Simulation summary

ZrMoNbN3 [P3m1, #156]
functional: MACE-MPA-0 (machine-learned potential)
shear modulus (Hill average): 65.76 GPa
Young's modulus (Hill average): 180.9 GPa
elastic constant C11: 341.0 GPa
elastic constant C12: 212.2 GPa
elastic constant C13: 197.2 GPa
elastic constant C33: 298.2 GPa

TiWGeSi3 [P4mm]
functional: DFT-PBEsol
elastic constant C33: 371.1 GPa
elastic constant C44: 187.1 GPa
Drude plasma energy (mean over directions): 4.537 eV
Drude plasma energy (in the basal plane): 4.902 eV
Drude plasma energy (along c): 3.701 eV
resistivity times mean free path, ρλ (mean over directions): 14.31 10⁻¹⁶ Ω m²

RbNaZnF6 [P312, #149], on the lattice of RbNaHgF6
functional: WC
remark: doubtful: a missing or small moment may come from starting with too little spin, or none
theoretical band gap: 0.0 eV

wurtsalt ZnZrN2, +3% biaxial strain in the (0001) plane
functional: TASK
theoretical smallest direct gap: 3.336 eV

Mo2NbRu2Cu [P4mm, #99]
functional: DFT-PBEsol
volume: 14 Å³/atom

NaNO2 [Imm2], at 10 GPa
functional: PBEsol+D3
remark: without LO-TO splitting
top optical phonon: 1362 cm-1
measured: NaNO2 (ferroelectric, Imm2) at ambient pressure: highest zone-centre phonon 1320 cm⁻¹ (298 K, nu1 internal mode, A1; only TO frequencies listed)

Ba2LaSbO6 [Fm-3m, #225]
functional: DFT-PBEsol
lowest optical phonon at the zone centre (negative if imaginary): -123.3 cm⁻¹

MgZn3Se2STe [Pm]
functional: rMS-RPBEl
volume: 25 Å³/atom